{"formula": "A-type La2O3", "case": "substitutional Cu on the La site (Cu_La), charge -1, spin 1/2, about Cs symmetry, nucleus: La with 7 O at 2.35 to 2.77 Å, 3.31 Å from the atom with the most spin, mean of 2 alike", "xc": "HSE06", "remark": "hardly checked against measurements for such a metal; the isotropic part lacks core polarization", "smallest-magnitude principal value of the ¹³⁹La hyperfine tensor [MHz]": -3.33, "intermediate-magnitude principal value of the ¹³⁹La hyperfine tensor [MHz]": -5.29, "largest-magnitude principal value of the ¹³⁹La hyperfine tensor [MHz]": -5.93}